r²SCAN+rVV10 gives P on the C site (next to 3 Ta and 3 W) in TaWMo₂C₄ (P3m1, no. 156) (1 of 16 replaced) a ΔE_sub of 0.57 eV. PET-OMat-S (machine-learned potential) predicts that Mn on the Fe site (next to 4 Fe and 8 Ni) in Fe₅Ni₄ (I4/mmm, no. 139) (1 of 15 replaced) has a ΔE_sub of 0.19 eV. PET-OMAD-S (machine-learned potential) predicts that the AgCu₃ (100) surface (P4/nmm, no. 129) (5.5 Å thick) has an E_surf of 1.62 J m-2. r2SCAN gives Ru on the Nb site in t-lanthanum niobate (1 of 8 replaced) a lattice constant a of 5.400 Å, a unit cell dimension c of 11.65 Å, a ⟨d_NN⟩ (dopant site, 4-fold coordination) of 1.832 Å and a volumetric strain based on volume per atom of 0.014 %. HSE06 predicts that the YMoN₃ (010) surface (Pmc2₁, no. 26) (11.8 Å thick) has an average nearest-neighbour interatomic distance of 1.917 Å, a film thickness measured between the outermost atomic centers of 10.34 Å and a minimum nearest-neighbour distance of 1.765 Å. TASK gives RbAlS2 (C2/c) a harmonic mean of the directional hole effective masses of 1.966 m0 and a median optical transition energy of 9.403 eV. MACE-MPA-0 (machine-learned potential) gives a neutral Ga vacancy (site 2 of 4) in InGa₄BP₆ (P1, no. 1) (24-atom cell, μ_i = μ_i(pure element)) a formation energy E_f of 2.81 eV. r2SCAN predicts that a neutral Co-on-Rh antisite in CaRhCoP₂ (I4̄m2, no. 119) (25-atom cell, μ_i = μ_i(pure element)) has a formation energy E_f of 0.39 eV. HSE06 gives Ga₄Te₅Se (P1, no. 1) a cell volume per atom of 31.2 Å^3/atom. r²SCAN+SOC gives a neutral Mo vacancy (site 3 of 4) in TaMo₇ (P4/mmm, no. 123) (Ta-rich environment, 32 atoms per supercell) (remark: doubtful: it includes the strain energy of another functional's geometry) a formation energy E_f of 3.62 eV. rVV10 gives InGeS₃ (C2/m, no. 12) an E_f of -0.48 eV per atom. HSE06 gives the (110) surface of Cd2SeTe (I-42d) (8.9 Å film) a CBM depth below vacuum of 3.83 eV. r2SCAN predicts that the Ti₂MoGe₆ (001) surface (C222, no. 21) (6.7 Å thick) has an E_surf of 1.59 J m-2. r2SCAN gives a neutral S vacancy (site 3 of 3) in Zn₆S₅Se (C222, no. 21) (24-atom cell, μ_i = μ_i(pure element)) a formation energy E_f of 4.03 eV. TM predicts that the (010) surface of Hf3Mo2Pd (Cmmm) (20.6 Å film) has an average DOS within approximately ±0.2 eV of the Fermi level of 1.030 states/eV per atom. r²SCAN+rVV10 predicts that Pb on the Bi site in SrBi₂S₄ (R3̄m, no. 166) (1 of 8 replaced) has a total spin magnetic moment of the cell of 0.982 Bohr magnetons and a highest spin magnetic moment among all atomic sites of 0.136 Bohr magnetons.